Simulation summary

1. InGaPAs (space group R3m, rhombohedral), neutral Ga vacancy (V_Ga), 28-atom cell: PBEsol calculated widest gap near the Fermi level 0.384 eV, calculated gap between filled and empty levels 0.000 eV
2. Ga7AsSb6 (space group Cm, monoclinic), substitutional P on the Sb site (P_Sb) (site 3 of 6), 1 in 18: PBE (remark: doubtful) density of states within about 0.4 eV of the Fermi level 0.049 states/eV per atom
3. Ag2In3 (space group P-3m1, trigonal), (10-10)-oriented surface, 4.1 Å film: PBEsol surface energy 0.8 J/m2
4. Si2CSn (space group I-42d, tetragonal): LDA shear modulus (Hill average) 81.12 GPa, Young's modulus (Hill average) 198.8 GPa, elastic constant C11 210.4 GPa, elastic constant C12 65.34 GPa, elastic constant C13 89.26 GPa, elastic constant C33 178.4 GPa
5. calcium fluoride, (010)-cut slab, about 8 Å thick, with Br for the outermost F: PBE ionization potential 5.9 eV
6. SnGe4Si (space group P3m1, trigonal): PBE formation energy 0.1 eV/atom
7. CaLi2, (10-10)-cut slab, about 11 Å thick, with Sr for the outermost Ca: PBEsol density of states within about 0.2 eV of the Fermi level 0.782 states/eV per atom
8. ordered MgS0.5Se0.5 (space group R3m, rhombohedral), (11-20)-oriented surface, 6.2 Å film: PBE electron affinity 3.2 eV